Compound, Symmetry, Case, Method, Result
Kr, P63/mmc, "+2% uniaxial strain along [1-100], other dimensions held", SevenNet-0+D3(BJ) (machine-learned potential), lowest optical phonon at the zone centre (negative if imaginary) 27.28 cm⁻¹
CaLa₂PbO₆, "R3̄, No. 148", -, DFT-PBEsol, electron effective mass 0.64 electron masses